Computed values

Calculations on wurtzite AlN with Sc on 41.7% of the cation sites ((0001) film at 0% biaxial strain, one quasi-random Al28Sc20N48 cell) with r2SCAN+rVV10 (remark: not checked against measurements) yield an a of 3.308 Å and a c-axis length of 4.977 Å.
With DFT (PBEsol), we obtain for perovskite SrSnO3 ((110) film at 0% biaxial strain, space group P-1, pseudocubic axes a ≤ b) (remark: not checked against measurements; functionals give different space groups) a lattice constant a of 4.040 Å, a b-axis length of 4.048 Å, a cell length c of 4.044 Å, a volume per formula unit of 66.13 Å3, an average cation–anion–cation bond angle between linked octahedra of 155.8 deg and a maximum absolute deviation of the lattice angles α, β, γ from 90° of 0.1 deg.